Calculated properties

We ran DFT (LDA) on zinc-blende beryllium monosulfide in F-43m (under uniaxial strain of +0.8% in the [111] direction) and found that its directionally averaged hole effective mass (harmonic mean) is 0.457 m_0, its ΔE vs. the undeformed cell is 0.534 meV atom⁻¹ and its applied uniaxial stress (σ > 0 for tension) is 1.589 GPa.
When tetragonal PbTiO3 in P4mm (at 15 GPa) is calculated with DFT (LDA) (remark: doubtful), the directionally averaged hole effective mass (harmonic mean) is 0.376 m_0.
When rock-salt sodium iodide (under 1.5 GPa pressure) is calculated with DFT (LDA), the directionally averaged hole effective mass (harmonic mean) is 0.658 m_0.
We ran DFT (LDA) on lucabindiite (KAs₄O₆Cl) and found that its directionally averaged hole effective mass (harmonic mean) is 1.276 m_0.
When CaF2 in Fm-3m (-1% biaxial strain in the (001) plane) is calculated with DFT-PBEsol, the directionally averaged hole effective mass (harmonic mean) is 1.860 m_0, the ΔE vs. the undeformed cell is 2.036 meV atom⁻¹ and the mean biaxial stress (tension positive) is -1.913 GPa.
We ran PBEsol+SOC on YAlN₂ in P3m1 (-3% (0001) biaxial strain) and found that its directionally averaged hole effective mass (harmonic mean) is 1.037 m_0.
When rock-salt PbSe in Fm-3m (+2.4% uniaxial strain along [001]) is calculated with DFT-r2SCAN, the directionally averaged hole effective mass (harmonic mean) is 0.137 m_0, the ΔE vs. the undeformed cell is 5.939 meV atom⁻¹ and the applied uniaxial stress (σ > 0 for tension) is 2.590 GPa. In the lab, unstrained PbSe (Fm-3m) shows a hole mass of 0.34 m_e (300 K).
When Li₂SiN₂ in I4/mmm (same cell size and shape as Li₂CN₂) is calculated with DFT-PBEsol, the directionally averaged hole effective mass (harmonic mean) is 1.386 m_0.